Calculated properties

An N vacancy (charge +1; 0.8 Å into the Al0.25Ga0.75N from the interface at the N face (000-1) of Al0.25Ga0.75N; nearest its centre are Si at 1.7 Å, Ga at 1.9 Å and Ga at 2.0 Å) in a stack of Si3N4 on the polar faces of Al0.25Ga0.75N was studied in PBEsol on HSE06 geometries (remark: atoms' shifts narrowly missed their lab check; one small model of the interface), where its initial-state N 1s binding-energy shift caused by the defect (one atom 3.0 Å from the defect's centre) equals 0.34 eV, its initial-state N 1s binding-energy shift caused by the defect (mean over 2 atoms 3.1 Å from the defect's centre) equals 0.58 eV, its initial-state Ga 2p binding-energy shift caused by the defect (one atom 3.1 Å from the defect's centre) equals 0.43 eV, its initial-state N 1s binding-energy shift caused by the defect (mean over 2 atoms 3.2 Å from the defect's centre, the 3rd highest in value of 3 sorts there) equals 0.43 eV, its initial-state N 1s binding-energy shift caused by the defect (mean over 2 atoms 3.2 Å from the defect's centre, the 2nd highest in value of 3 sorts there) equals 0.58 eV and its initial-state N 1s binding-energy shift caused by the defect (one atom 3.2 Å from the defect's centre, the highest in value of 3 sorts there) equals 0.68 eV.
Within PBEsol on r2SCAN geometries, interstitial H (1.0 Å outside the electrode's outer plane against the amorphous HfO2; nearest its centre are H at 0.0 Å, N at 1.0 Å and O at 2.2 Å) in a stack of a-HfO₂/a-SiO₂ capacitor with TiN(001) top and bottom electrodes and an extra 1.7 O atoms per nm² (remark: atoms' shifts narrowly missed their lab check; one small model of the interface; the stack has a lower, rebuilt form) is found to have an initial-state N 1s binding-energy shift caused by the defect (one atom 1.0 Å from the defect's centre) of 0.16 eV, an initial-state O 1s binding-energy shift caused by the defect (mean over 2 atoms 2.2 Å from the defect's centre) of 0.10 eV, an initial-state O 1s binding-energy shift caused by the defect (one atom 2.3 Å from the defect's centre) of 0.10 eV, an initial-state Ti 2p binding-energy shift caused by the defect (one atom 2.4 Å from the defect's centre) of -0.03 eV, an initial-state Ti 2p binding-energy shift caused by the defect (mean over 2 atoms 2.5 Å from the defect's centre) of -0.08 eV and an initial-state Ti 2p binding-energy shift caused by the defect (one atom 2.6 Å from the defect's centre) of -0.09 eV.